HSE06 gives a neutral Co interstitial in SrCoAsO6 in P312 (27-atom cell) a maximum host-atom displacement of 0.260 Å.
r²SCAN predicts that neutral V_Te in cubic RuSeTe in P213 (24-atom supercell) has a mean outward NN displacement Δr around the defect of 0.035 Å and a maximum host-atom displacement of 0.289 Å.
HSE06 predicts that MoPt2Se2S3Te in P1 has a theoretical E_gap of 0.70 eV.
PBEsol gives monoclinic Ga2In8AsP3Sb6 in Pm a V/N of 29.9 Å^3/atom.
HSE06 gives neutral Ir_W in cubic WIr3 intermetallic in Pm-3m (tungsten-rich, 32 atoms/cell) (remark: doubtful: it includes the strain energy of another functional's geometry) a formation energy of 1.57 eV.
PET-MAD-S 1.6+D3(BJ) (machine-learned potential) predicts that monoclinic SrCa5SeTe5 in Cm has a Hill shear modulus of 26.39 GPa, a Young's modulus (Voigt–Reuss–Hill average) of 65.36 GPa, a maximum zone-centre phonon frequency ω_max of the modelled cell of 224.8 cm^-1, a ΔE_mix vs. C2/m Sr6SeTe5 and C2/m Ca6SeTe5 of 4.816 meV per atom, a Poisson's ratio from the Hill-averaged bulk and shear moduli of 0.238 and a polycrystalline longitudinal elastic wave velocity vl of 4.174 km/s.
MACE-MPA-0 (machine-learned potential) predicts that monoclinic InSbNb2O8 in C2 has a formation energy per atom of -2.20 eV per atom.
SG4 predicts that monoclinic Ga5PAs3Sb in Cm (remark: doubtful: the gap is so narrow that the bands may be inverted) has a me* of 0.03 m_e.
PBEsol gives monoclinic Pd5Au7 intermetallic in C2/m a frequency of the lowest Γ-point optical mode (negative values denote imaginary frequencies) of 41.76 cm^-1.
r²SCAN predicts that P_S (site 1 of 4) in rhombohedral Zn7S4Se3 in R3m (doped with 25% phosphorus) has a theoretical maximum bandgap in the neighbourhood of the Fermi energy of 1.207 eV and a theoretical occupied-unoccupied gap of 0.000 eV.
LDA gives Au_Pt (next to 3 Pt and 9 Rh) in monoclinic Rh7Pt5 intermetallic in C2/m (doped with 6.67% gold) a DOS within ~0.4 eV of EF of 1.587 states/eV per atom.
PBEsol gives neutral O_i in tetragonal ScCu6Si2 (scandium copper silicide) in P4/mmm (36-atom supercell) a DOS within ~0.4 eV of EF of 0.334 states/eV per atom.
vdW-DF-cx predicts that V2W2B3C in Cm (remark: doubtful: it includes the strain energy of another functional's geometry) has a ΔE_mix vs. Amm2 VWB2 and Amm2 VWC2 of 116.5 meV per atom.
HSE06 gives InRuCo2C in Cmmm a theoretical E_gap of 0.00 eV.
PET-OMat-S (machine-learned potential) gives monoclinic LaRhGe (lanthanum rhodium germanide) in C2/m a bulk modulus B0 of 75 GPa.
r²SCAN+D3(BJ)-ATM+SOC predicts that a (110)-oriented surface of tetragonal Sr4Mg3 intermetallic in I4/mmm (8.6 Å thick layer) has a DOS within ~0.2 eV of EF of 0.894 states/eV per atom.
PBEsol predicts that Sb_Si in orthorhombic Sn2Ge5Si in Pmm2 (1-in-4 replacement) has a theoretical occupied-unoccupied gap of 0.000 eV.
HSE06 predicts that Heusler YPd2Sn has a theoretical E_gap of 0.00 eV. Experimentally, it has a band gap of 0 eV (D0_3 (BiF3 type), a metal, no gap).
r²SCAN gives a (110)-oriented surface of tetragonal RhCo2Ni intermetallic in P4mm (7.2 Å thick layer) a DOS within ~0.2 eV of EF of 1.008 states/eV per atom, a spin polarization P close to the Fermi level of -73.06 % and a largest local spin magnetic moment μ_spin of 2.163 μ_B.
r²SCAN-L predicts that Zr_Ca (next to 4 Au and 3 Pt) in orthorhombic Ca2PtAu intermetallic in Amm2 (1-in-12 replacement) has a DOS within ~0.4 eV of EF of 0.459 states/eV per atom.
r²SCAN predicts that Mn_Ni in tetragonal Zr2NiAl8 intermetallic in P4/mmm (1-in-4 replacement) has a DOS within ~0.4 eV of EF of 0.358 states/eV per atom.
vdW-DF2 gives Ta2NbW6Al3 in Immm a theoretical E_gap of 0.00 eV.
LDA predicts that neutral S_i in monoclinic Hf3PtS4Te4 in P2/m (24-site supercell, all Δμ = 0 relative to the elemental phases) (remark: doubtful: it includes the strain energy of another functional's geometry) has a formation energy of -0.93 eV.
r²SCAN gives neutral V_Au in cubic Ti3AuN (titanium gold nitride) in Pm-3m (35-atom supercell) a mean outward NN displacement Δr around the defect of 0.029 Å and a maximum host-atom displacement of 0.052 Å.
r²SCAN predicts that a (110)-oriented surface of orthorhombic Sr2PdCuAs4 (strontium palladium copper arsenide) in Amm2 (7.9 Å thick layer) has a DOS within ~0.2 eV of EF of 0.437 states/eV per atom.
PBEsol gives Li_Au in L12 AuCu3 in Pm-3m (1-in-8 replacement) a DOS within ~0.4 eV of EF of 0.294 states/eV per atom.
HSE06 gives SiGeN4 in P21/c a D_calc of 5.580 g/cc, a mean NN distance of 1.610 Å, an average distance from Si to its 6 nearest neighbors of 1.906 Å and an average distance from Ge to its 6 nearest neighbors of 1.979 Å.
r²SCAN gives rhombohedral Hf2ZrTi5N8 (hafnium zirconium titanium nitride) in R3m a DOS within ~0.4 eV of EF of 0.370 states/eV per atom.
PET-OMat-S (machine-learned potential) predicts that Mg_Zn in rhombohedral Sr3ZnN (strontium zinc nitride) in R-3m (1-in-7 replacement) has a ΔE_sub of 0.25 eV.
PBEsol gives tetragonal V2MoSi (vanadium molybdenum silicide) in P42/mmc an elastic stiffness constant C33 of 431.6 GPa, an elastic stiffness constant C44 of 113.2 GPa, a Poisson's ratio from the Hill-averaged bulk and shear moduli of 0.267, a polycrystalline longitudinal elastic wave velocity vl of 7.498 km/s, an aggregate shear-wave velocity VS of 4.226 km/s and a Debye temperature from elastic wave velocities of 592.2 K.
HSE06 gives a (001)-oriented surface of tetragonal TiTaGe (titanium tantalum germanide) in I4/mmm (7.1 Å thick layer) an electron work function of 3.69 eV.
r²SCAN predicts that P_Se in cubic Sc4As3Se in Pm-3m (1-in-4 replacement) has a DOS within ~0.4 eV of EF of 0.228 states/eV per atom.